First-principles data

We ran DFT (PBE) on NiScB2 (Pnma) and found that its bulk modulus is 173 GPa. When NbTl2KTe4 (I-42m) is calculated with r2SCAN+rVV10, the bulk modulus is 20 GPa. We ran r2SCAN+U on CrMn3Li2O8 (C2/m) and found that its computed least direct gap is 1.16 eV. When Zr3Yb2O8 (C2/m) is calculated with r2SCAN meta-GGA, the density is 6.76 g/cm³, the energy above competing phases is 52 meV/atom and the cohesive energy is 6.93 eV/atom. We ran BEEF-vdW on TaU2C3 (R-3m) and found that its largest atomic moment is 1.00 μB, its magnetisation is 0.00 T, its size of the spin polarisation at Fermi level is 0.0 % and its lead of parallel spins over the best other order is -11 meV per magnetic atom. We ran r2SCAN+rVV10 on Cd3AsI3 (P3m1) and found that its density is 5.45 g/cm³, its energy above competing phases is 55 meV/atom and its cohesive energy is 2.09 eV/atom. When Te4I2Br2 (Cm) is calculated with r2SCAN+rVV10, the net magnetic moment is 0.00 μB per atom. We ran r2SCAN meta-GGA on Co5Sc (F-43m) and found that its net magnetic moment is 1.31 μB per atom. When AlCoVZr (F-43m) is calculated with DFT (PBE), the density is 6.20 g/cm³ and the cohesive energy is 5.27 eV/atom. When La2Li2CS2 (R-3m) is calculated with DFT (PBE), the density is 4.33 g/cm³, the energy above competing phases is 69 meV/atom and the cohesive energy is 4.85 eV/atom. We ran r2SCAN+U+rVV10 on V2OF2 (C2/c) and found that its density is 4.43 g/cm³ and its energy above competing phases is 149 meV/atom. When BiSmPo (P4/nmm) is calculated with r2SCAN+rVV10, the formation energy is -1.11 eV per atom.